Q: What does RPBE//rev-vdW-DF2 give for the reaction Ni(tmeda)(C2H5)Cl* + H* → Ni(tmeda)Cl* + C2H6* on Al/Ni-terminated NiAl(110) (tmeda: tetramethylethylenediamine) (remark: further bonds break past the saddle)?
A: The transition-state energy relative to the separately adsorbed reactants is 0.86 eV.

Q: What does PBE0-D3(BJ)//ωB97X-D3(BJ) give for the gas-phase dissociation RhCp(CO)(SMe2) → RhCp(SMe2) + CO (remark: not checked against measurements; a ground state's spin is unsure)?
A: The 0 K bond dissociation energy is 2.46 eV.